Compound & Space group & System & Theory & Result \\
\hline
Sn₁₁ReO₂₄ & Pmmm, no. 47 & - & HSEsol & net magnetization 0.00 Bohr magnetons per atom \\
L21 PrAu₂In & - & (110) slab & DFT (r2SCAN) & E_surf 0.95 J m⁻² \\
Cu₂CdGeTe₂S₂ & C2, no. 5 & Al at an interstitial site & the study of a defect (r²SCAN, against HSE06's band edges) & ΔEf of the defect at midgap under optimal growth conditions for its formation 3.20 eV; interstitial E_f at EF = Eg/2 (elemental chemical potential) 0.94 eV \\
Pt₂HfSi & Cmcm, no. 63 & - & DFT (r2SCAN) & volume per atom 15.9 Å3/atom \\